compound & space group & case & functional & remark & result & measured \\
\hline
AgCuIn$_4$(1 0 0) surface & I422 & 13.5 Å thick layer & PBE+D3(BJ) & doubtful & DOS near E$_F$ (about ±0.2 eV) 0.411 states/eV per atom & - \\
h-tungsten(VI) oxide(11$\bar{2}$0) surface & P6/mmm & 8.7 Å thick layer & PBE & - & ionization energy 6.87 eV & - \\
alpha-gallium(III) oxide & R$\bar{3}$c & neutral interstitial O, 40-atom supercell, Ga-rich conditions & LDA & doubtful: it includes the strain energy of another functional's geometry & E$_{form}$ 5.92 eV & - \\
TlAlPAs(11$\bar{2}$0) surface & P3m1 & 8.2 Å thick layer & HSE06+D3(BJ) & - & theoretical E$_g$ (direct) 1.672 eV & - \\
Ag2InSn & P4/mmm & Al substituting for Sn, 25% Al & PBEsol & - & DOS near E$_F$ (about ±0.4 eV) 0.348 states/eV per atom & - \\
TiSb2 & I4/mcm & (101) surface, 10.8 Å film & PBEsol & - & mean nearest-neighbour distance 2.791 Å; film thickness (nucleus to nucleus) 9.401 Å; shortest interatomic distance d$_{min}$ 2.742 Å & - \\
TaMoC$_2$ & P$\bar{6}$m2 & O-for-C substitution, on 1 of 24 sublattice sites & LDA & - & DOS near E$_F$ (about ±0.4 eV) 0.454 states/eV per atom & - \\
NbMoS$_4$ & Cm & - & GFN1-xTB (tight binding) & - & DOS near E$_F$ (about ±0.4 eV) 0.584 states/eV per atom & - \\
HfZrTi2Se8 & P2/m & sheet, 1 layer & PBE+D3(BJ) & - & mean nearest-neighbour distance 2.590 Å; thickness excluding van der Waals radii 3.214 Å; a-axis lattice constant 3.619 Å; lattice constant b 12.54 Å & - \\
Hf$_3$Nb$_3$Al$_2$C$_4$ & P$\bar{3}$m1 & Si-for-C substitution (next to 6 Nb), on 1 of 12 sublattice sites & PET-MAD-S 1.6 (machine-learned potential) & - & ΔE$_{sub}$ 2.29 eV & - \\
palladium diselenide & Pa$\bar{3}$ & Cl-for-Se substitution, 6.25% Cl substitution & PBE & - & a-axis lattice constant 6.260 Å; average bond length at the dopant site (4 nearest neighbors) 2.749 Å; volume change per atom -0.424 % & - \\
PtNiSi$_2$ & Pmc2$_1$ & Pd-for-Ni substitution, on 1 of 8 sublattice sites & PBE & - & ΔE$_{sub}$ 0.09 eV & - \\
MgCdCr$_4$Se$_8$ & F$\bar{4}$3m & - & PBE & - & magnetization M 0.86 μ_B/atom & - \\
SnSi$_3$ & Cmcm & neutral F in an interstitial position, 32-atom supercell, Si-rich conditions & PBEsol & - & E$_{form}$ -2.06 eV & - \\
HfTaSe$_2$Te$_2$ & Pm & freestanding sheet, 3L & LDA & - & DOS near E$_F$ (about ±0.2 eV) 0.492 states/eV per atom & - \\
Y2CO & R-3m & - & PBEsol & - & a-axis lattice constant 3.489 Å; c lattice constant 16.95 Å & - \\
Ge$_2$TeSe & - & freestanding sheet & LDA & - & direction-averaged hole mass m$_h$ (harmonic mean) 0.187 mₑ; mixing energy relative to isostructural GeTe and GeSe sheets 10.29 meV per atom & - \\
skippenite (Bi$_2$Se$_2$Te) & - & - & r2SCAN+D4 & doubtful: it includes the strain energy of another functional's geometry & formation energy per atom -0.35 eV atom⁻¹ & formation enthalpy -128 kJ/mol \\
Ru$_3$Rh$_2$NiAl$_6$ & C2/m & neutral Ru-site vacancy (14-fold site), 24-atom supercell, referenced to the pure elements & AM05 & doubtful: it includes the strain energy of another functional's geometry & E$_{form}$ 1.77 eV & - \\
Ca$_2$CrMoO$_8$ & I$\bar{4}$m2 & - & PBE & doubtful & CBM effective mass 1.92 mₑ & - \\
CoAgSb$_2$ & P$\bar{3}$m1 & - & PBEsol & - & DOS near E$_F$ (about ±0.2 eV) 0.663 states/eV per atom; average Fermi velocity 4.564 10⁵ m/s & - \\
WSn$_2$(0001) surface & P6$_2$22 & 12.5 Å thick layer & r2SCAN & - & mean nearest-neighbour distance 2.786 Å; film thickness (nucleus to nucleus) 10.28 Å; shortest interatomic distance d$_{min}$ 2.674 Å & - \\
ZrSc7N8 & Fm-3m & - & PBE & - & mean atomic volume 11.5 Å³/atom & - \\
Si$_2$CGe(1 0 0) surface & Pmn2$_1$ & 8.5 Å thick layer & r2SCAN & - & theoretical E$_{gap}$ 0.48 eV & - \\